DFT results

amorphous InGaZnO4 (a-InGaZnO4), In atom (bonded to 5 O at 2.09 to 2.24 Å), quenched, defect-free, sample ID 7 / r²SCAN with semicore states (remark: such values missed their lab check, which had only other elements; a learned potential made the glass) / ¹¹⁵In C_Q -173 MHz